Simulation summary

## gas-phase dissociative ionization e⁻ + WCp(NO) → WCp⁺ + NO + 2 e⁻
B2GP-PLYP-D3(BJ)//ωB97X-D3(BJ) results
remark: not checked against measurements; a ground state's spin is unsure
reaction threshold energy from thermochemistry at 0 K: 9.98 eV

## amorphous In-Ga-Zn-O (In:Ga:Zn = 3:1:2), O atom (bonded to 1 Ga and 3 Zn at 1.85 to 2.08 Å), melt-quench model no. 3, without defects
HSE06 on r2SCAN geometries results
remark: such values missed their lab check; a learned potential made the glass
C_Q(¹⁷O): 2.12 MHz

## HfCl4 adsorbed on bare GaAs(110), coverage 0.74 per nm², intact
HSE06-D3//r2SCAN+rVV10 results
remark: the same calculation in r2SCAN+rVV10 missed its lab check
electronic adsorption energy ΔE_ads, exothermic negative: -1.52 eV

## clean (010) face of orthorhombic NiSi (Pnma, shortest axis b), F atom (in F3Si; bonded to Si; one of 3 alike) of reacted SiF4 (split into F3Si (on Si) and F (on Si)), surface coverage 0.89 nm⁻²
r2SCAN+rVV10 results
remark: the thin slab distorts; the surface is metastable, as it has a lower form; other products may be lower
r(F-Si): 1.59 Å
height above the topmost non-hydrogen atom of the adsorbate-free surface: 2.5 Å